ordered Hf<sub>0.5</sub>Zr<sub>0.5</sub>O<sub>2</sub> in P-4m2; HSE06@PBE; calculated energy gap 6.25 eV
ordered Na<sub>0.5</sub>Li<sub>0.5</sub>GeTaO<sub>5</sub> in C2; LDA; calculated energy gap 3.35 eV